bixbyite In₂O₃, Cd_In defect, 1 × 10²⁰ cm⁻³ defects in the -1 charge state on C2 indium sites, relaxation time approximation at 300 K, excluding phonon scattering by free carriers by r2SCAN + T-matrix and Boltzmann transport (remark: this method missed its lab check on dopants that give free carriers; the defect's scattering is probably a little low) → upper cutoff frequency for 50% of the cumulative phonon thermal conductivity 1.5 THz, phonon mean free path at 50% cumulative thermal conductivity 120 nm